HSE06 hybrid DFT gives As substituting for Ge (8-fold site) in Y4Ni2SnGe4 (P-1) (1 in 12) a substitution energy of -0.49 eV.
DFT (PBEsol) predicts that CsNaHgF6 (P312) has a lowest optical phonon frequency at Γ (imaginary shown as negative) of 16.57 cm⁻¹.
HSE06 hybrid DFT predicts that Ga2AlTe4 (I-42m) (remark: doubtful: it includes the strain energy of another functional's geometry) has an enthalpy of formation of -0.37 eV per atom.
DFT (PBEsol) gives MgSc2SnO6 (P-3m1) (remark: doubtful) an average ε∞ of 4.558 and a direction-averaged n(0) of 2.135.
HSE06 hybrid DFT predicts that SnGeB4O6F4 (Cm) has a calculated VBM–CBM gap of 6.04 eV.
DFT (PBEsol) gives a (100)-oriented TiCoGe2 surface (P4/nmm) (7.4 Å film) a specific surface energy of 1.86 J/m².
DFT (PBEsol) gives Cs3RbK2Bi2 (P3m1) a calculated HOMO-LUMO gap of 0.000 eV.
DFT-LDA gives NaLi3Mn2Br4Cl4 (Pm) a largest on-site spin moment of 4.288 Bohr magnetons.
r2SCAN meta-GGA gives Cs4CrS4 (I-42m) a largest on-site spin moment of 2.072 Bohr magnetons.
HSE06 hybrid DFT predicts that the As(Pt) defect in L12 TiPt3 (1 in 24) has a density of states within about 0.4 eV of the Fermi energy of 0.554 states/eV per atom.
r2SCAN meta-GGA predicts that the Pd(Al) defect in B1 AlN (1 in 27) has a total spin magnetic moment of the cell of 1 Bohr magnetons and a largest on-site spin moment of 0.574 Bohr magnetons.
PET-MAD-S 1.6 (machine-learned potential) gives a (001)-oriented Ca3TaN3 surface (Cmcm) (12.7 Å film) a specific surface energy of 0.86 J/m².
DFT-LDA predicts that Li substituting for Cu in YScAgCu (P4mm) (1 in 8) has a density of states within about 0.4 eV of the Fermi energy of 0.893 states/eV per atom.
DFT (PBEsol) predicts that Tl substituting for Ga in La4Ga2Al (R-3m) (1 in 8) has a density of states within about 0.4 eV of the Fermi energy of 0.923 states/eV per atom.
PBEsol+DMFT predicts that a (101)-oriented tetragonal MoO2 surface (10.4 Å film) has a largest long-lived d-shell local moment in the paramagnetic state of 1.792 Bohr magnetons and a largest instantaneous d-electron local moment of 2.257 Bohr magnetons.
r2SCAN meta-GGA predicts that a (100)-oriented HfVGe surface (P4/nmm) (11.0 Å film) has a specific surface energy of 2.59 J/m².